Simulation summary

KPOF5 (P-1), (001) surface by r2SCAN+rVV10 -> ionisation energy 7.15 eV
intermetallic Pd2Zn (I4/mmm, #139), spin-orbit: if heavy by phonons alone in r2SCAN, at 300 K -> ρ_ph(300 K) from r2SCAN with any SOC correction 2.73 μΩ cm, electron MFP at 300 K (r²SCAN, incl. SOC correction if any) 37.9 nm
NbGe2 (niobium germanide) (I4/mmm, #139) by DFT-r2SCAN -> theoretical density 8.11 g/cm3, cohesion energy 4.97 eV per atom, total density of states (TDOS) at E_F 0.288 per eV per atom; vs measured: NbGe2 (CrSi2 type, P6222): density 8.2 g/cm³ (x-ray density)
Bi2Fe4O9 (bismuth iron oxide) (Pbam, #55) by r2SCAN+U (remark: without scattering by spins) -> r2SCAN+U phonon thermal conductivity in the a direction at 300 K from Boltzmann transport theory 3.14 W/(m K), κ_lat,b (300 K, BTE, r²SCAN+U) 3.80 W/(m K), κ_L along c at 300 K (r2SCAN+U, phonon BTE) 4.21 W/(m K), largest principal value of the r2SCAN+U BTE lattice thermal conductivity tensor at 300 K 4.21 W/(m K), orientation-averaged κ_ph at 300 K with all elements monoisotopic (Boltzmann transport, r2SCAN with a Hubbard U correction) 3.74 W/(m K)
ordered Ge0.5Si0.5As (P2/m, #10) by DD-RSH-CAM with spin-orbit coupling -> calculated E_gap 2.36 eV
SrLaNb2O3N3 (Pmc21, #26) by DFT-HSE06 -> calculated E_gap 2.71 eV
BeSeO4 (C2221) by r2SCAN+rVV10 -> lattice thermal conductivity along the most conductive direction at 300 K (BTE, r2SCAN) 8.20 W/(m K)
Ba3LaTi4O12 (barium lanthanum titanium oxide) (P63/mmc, #194) by DFT-r2SCAN -> average volume per atom 12.9 Å3/atom
Mn2AlHfSiN5 (P21, #4), temperature: 300, grain: 20, mass of: Hf, mass: 40.0 by Boltzmann equation in PET-OMat, on a structure that the potential relaxed and DFT didn't, with Hf's mass set to 40 (remark: without scattering by spins) -> average lattice thermal conductivity at 300 K from the Boltzmann transport equation (machine-learned potential, mass of one element changed) 13.43 W/(m K), largest eigenvalue of the κ_l tensor at 300 K (Peierls–Boltzmann equation, machine-learned force field, mass of one species rescaled) 14.62 W/(m K), smallest principal value of the MLIP-based BTE lattice thermal conductivity tensor at 300 K with the mass of one element artificially altered 11.73 W/(m K), κ_L,max/κ_L,min at 300 K with the mass of one element altered (MLIP, BTE) 1.25, MLIP-BTE mean phonon thermal conductivity κ_ph at 300 K with no isotopic disorder and the atomic mass of one element replaced 13.45 W/(m K), κ_L along a at 300 K (MLIP + BTE, one element's mass changed) 14.48 W/(m K)
Li4MoO5 (lithium molybdenum oxide) (P-1, #2) by DFT-r2SCAN -> theoretical density 3.85 g/cm3, energy relative to competing phases 11 meV per atom, cohesion energy 4.90 eV per atom
IrSbAs (P21/c, #14), temperature: 300 by derived from AMSET without the carriers' screening of phonons (r2SCAN's bands fitted to HSE06's, with spin-orbit coupling), and from the phonons' Boltzmann equation (r2SCAN+rVV10) -> ZT_max (p-type, T = 600 K, κ_ph scaled from 300 K) 0.26
RhIr3O8 (Cmmm), spin-orbit: if heavy by the bands' velocities (r2SCAN, with PBEsol's spin-orbit correction) -> Drude plasma frequency calculated with r2SCAN 2.61 eV
YFe3RhAs12 (yttrium iron rhodium arsenide) (P21/m, #11) by DFT-r2SCAN -> r2SCAN high-frequency relative permittivity 25.22
Zn2Pt2SnO8 (zinc platinum tin oxide) (P43212, #96) by DFT-r2SCAN -> average volume per atom 12.0 Å3/atom
CaTi2O5 (calcium titanium oxide) (Cmcm, #63) by DFT-r2SCAN -> ΔE_f -3.38 eV per atom
NdTiNbO6 (neodymium titanium niobium oxide) (P3, #143) by r2SCANh (remark: 4f moments left out) -> net magnetic moment μ 0.00 μ_B/atom
Ta4CN3 (P-6m2, #187), (11-20) surface plane by DFT-r2SCAN -> E_surf 2.88 J/m²
hexagonal Gd2O3 (P-3m1) by derived from displacements and Berry phases for the dielectric response (r2SCAN) -> mean polar phonon frequency 223 1/cm
Pb4La4Ti7O24 (lead lanthanum titanium oxide) (I4/mmm, #139) by r2SCANh, of the electrons alone, at long wavelengths -> n_max − n_min 0.061, refraction index 2.304
TiNb2O3 (titanium niobium oxide) (P4/mmm, #123) by Meep, on r2SCAN+U -> extinction ratio of the wire grid at 365 nm 21.3 dB, wire grid polarizer transmission (365 nm) 64 %
aragonite-type LaBO3 by DFT-HSE06 -> calculated E_gap 6.68 eV
Mg2HgPo3 (Fdd2) by DFT-r2SCAN -> theoretical density 6.45 g/cm3, energy relative to competing phases 15 meV per atom, cohesion energy 2.26 eV per atom
MnFeP4 (manganese iron phosphide) (P2/m, #10) by DFT-r2SCAN -> ΔE_f -0.40 eV per atom
intermetallic ZrNb8 (R-3, #148), (0001) surface plane by DFT-r2SCAN -> vacuum work function 3.73 eV